r²SCAN predicts that the (100) surface of AlB₂As₃ (I4̄m2) (slab thickness = 5.3 Å) has a mean distance to the nearest neighbour of 2.105 Å, a distance between the film's outermost nuclei of 4.353 Å and a shortest distance between two atoms of 1.789 Å. r²SCAN predicts that the (110) surface of InFe₂Nb (Fm3̄m) (slab thickness = 8.6 Å) has a mean distance to the nearest neighbour of 2.609 Å, a distance between the film's outermost nuclei of 7.488 Å and a shortest distance between two atoms of 2.544 Å.